r2SCAN predicts that BaRu(BO3)2 (space group R-3, #148) has a volume per atom of 12 Å³ per atom.

r2SCAN+U predicts that Fe(PO4)F (space group C2/c) has a plasma frequency of 1.00 eV, a √⟨v_F²⟩ of 1.42 ×10⁵ m/s, a resistivity–mean free path product (ρλ) of 84.8 ×10⁻¹⁶ Ω m², a smallest principal plasma frequency of 0.41 eV, a largest principal plasma frequency of 1.61 eV and an electrical resistivity times electron mean free path (ρ·λ) for transport along the best axis of 38.3 ×10⁻¹⁶ Ω m².

r2SCAN+rVV10 predicts that Tl4Ru2OCl10 (space group I4/mmm, #139) has a net spin moment of 0.0 Bohr magnetons per atom.

r2SCAN+U+rVV10 predicts that Hg3CrO2F6 (space group C2/m) has an electron effective mass m* of 33.00 m_e.

r2SCAN+rVV10 gives MnScInTe3 (space group Pnma) a magnitude of the Sc quadrupole coupling constant of 1.80 MHz, a maximum scandium nuclear quadrupole resonance (NQR) frequency of 0.364 MHz, a zz component of the In electric-field-gradient tensor in its principal axis system of 4.68 ×10²¹ V/m², an EFG asymmetry parameter η at the In site of 0.04, a magnitude of the In quadrupole coupling constant of 87.4 MHz and a maximum indium nuclear quadrupole resonance (NQR) frequency of 14.6 MHz.

r2SCAN predicts that La3AuC (space group P21/m, #11) has an interband imaginary permittivity ε″ at 0.5 eV of 60, an interband imaginary permittivity ε″ at 0.75 eV of 44, an interband imaginary permittivity ε″ at 1 eV of 28, an interband imaginary permittivity ε″ at 1.25 eV of 19, an interband imaginary permittivity ε″ at 1.5 eV of 17 and an interband imaginary permittivity ε″ at 2 eV of 14.

r2SCAN gives Y5RuAu2 (space group Pbam, #55) a DOS at the Fermi level of 0.72 per eV per atom.

r2SCAN predicts that LaNb3O9 (space group P21/m) has a C44 of 50.3 GPa, a C55 of 99.0 GPa, a C66 of 80.5 GPa, a C15 of -1.3 GPa, a C25 of 12.4 GPa and a C35 of -4.6 GPa.

r2SCAN gives Ba2NiCuZn6 (space group Fm-3m) a volume per atom of 21 Å³ per atom.

r2SCAN predicts that Sc5SeS4 (space group R-3m, #166) has a 450 nm reflectance of 20 %, a 550 nm reflectance of 60 %, a 633 nm reflectance of 72 % and a 650 nm reflectance of 75 %.

r2SCAN gives LaPtCuIn2 (space group P4/nmm) a Fermi-level DOS projected onto La 5d orbitals (per eV per La atom) of 1.18, a Fermi-level DOS projected onto La 4f orbitals (per eV per La atom) of 0.12, a Fermi-level DOS projected onto Pt 5d orbitals (per eV per Pt atom) of 0.33, a Fermi-level DOS projected onto Cu 3d orbitals (per eV per Cu atom) of 0.13, a Fermi-level DOS projected onto In 5s orbitals (per eV per In atom) of 0.062 and a Fermi-level DOS projected onto In 5p orbitals (per eV per In atom) of 0.72.

r2SCAN gives Cu3Ni3Se8 (space group R-3m, #166) a Cu–Se nearest-neighbor distance of 2.36 Å and a Ni–Se nearest-neighbor distance of 2.41 Å.

r2SCAN predicts that NaPb3 (space group Pm-3m, #221) has a computed band gap including spin-orbit coupling of 0.00 eV. In experiments on NaPb3 (Pm-3m), the band gap is 0 eV (cubic, a metal, no gap).

r2SCAN gives TaFeRuZn (space group F-43m, #216) an average Bader volume per Ta atom of 13.7 Å^3, an average Bader volume per Fe atom of 12.7 Å^3, an average Bader volume per Ru atom of 17.9 Å^3 and an average Bader volume per Zn atom of 11.7 Å^3.

r2SCAN+U predicts that CrV2O6 (space group C2/m, #12) has a Fermi-level DOS projected onto Cr 3d orbitals (per eV per Cr atom) of 0.18, a Fermi-level DOS projected onto V 3d orbitals (per eV per V atom) of 0.64 and a Fermi-level DOS projected onto O 2p orbitals (per eV per O atom) of 0.075.

r2SCAN+rVV10 predicts that Ba3AuP (space group P21/m, #11) has a DOS at the Fermi level of 0.58 per eV per atom.